Calculated properties

PBE+D3(BJ) gives 2H-PbI₂ (-2.25% biaxial strain in (0001), no Poisson relaxation) an E_strained − E_unstrained of 5.004 meV/atom and an avg. in-plane stress (+ = tension) of -0.886 GPa.
GGA-PBEsol predicts that W₅Co₃Pt₂ (P4/mmm, #123) has an average DOS within approximately ±0.2 eV of the Fermi level of 0.663 states/eV per atom.